amorphous SiO2 with 4.1 OH per nm², reaction O-[C3H9Si]* + Hf(OiPr)4 → O-Hf(OiPr)3* + [C3H9Si]OiPr (Hf(OiPr)4 = tetraisopropoxohafnium) at a full inhibitor layer of (dimethylamino)trimethylsilane (bound by SiMe3(NMe2) + H* → SiC3H9* + C2H7N; 2.8 per nm²), less one molecule per cell,, 1.45 nm² cell, gas at 10 Pa
functional: transition-state theory on optB88-vdW//r2SCAN+rVV10
remark: not checked against measurements; crowded by its periodic images; from a constrained structure, not a true saddle; one patch of a glass that a learned potential made; the slab has a lower form; the top may be a constrained point on the way into the layer; with estimated vibrations
log10(r_net / s⁻¹) per site at 150 °C, competing reactions neglected: 1.4
log10(r_net / s⁻¹) per site at 250 °C, competing reactions neglected: 0.1
log10(r_net / s⁻¹) per site at 350 °C, competing reactions neglected: -0.7